pristine Ru(0001) vs. AlN(0001) (top Al layer capped with 75% NH2 and 25% NH3), initial uptake of bis(ethylcyclopentadienyl)ruthenium after the inhibitor (dimethylamino)trimethylsilane (100 Pa; a full layer wherever it stays), gas-phase precursor at a pressure of 10 Pa / transition-state theory on r2SCAN+rVV10 (no better than guessing on published processes) (remark: this method missed its lab check on sticking probabilities; first steps on ideal surfaces, not a film's selectivity; this approach missed its lab check on selectivity; uptake on AlN may be too low; uptake on Ru(0001) is rough) / log10 uptake rate on Ru(0001) minus log10 uptake rate on AlN at 150 °C 31.4 / log10 uptake rate on Ru(0001) minus log10 uptake rate on AlN at 250 °C 25.1 / log10 uptake rate on Ru(0001) minus log10 uptake rate on AlN at 350 °C 20.8